DFT results

Within HSE06 (on a learned potential's structures, which DFT didn't relax again where its forces were small, with any size correction from that potential's own relaxations, and in HSE06's lattice), the lutetium protactinium zirconium oxide LuPaZrO$_{6}$ [C2/c] (ion: O, by: vacancy, directions: 3) is found to have an activation energy for oxygen migration in all three dimensions by the vacancy mechanism, calculated with HSE06 of 0.57 eV.